[HSE06] Ga3Al4P7 in R3, neutral Al vacancy (site 1 of 2), 28-atom cell, from the pure elements (remark: doubtful: it includes the strain energy of another functional's geometry): defect formation energy = 5.65 eV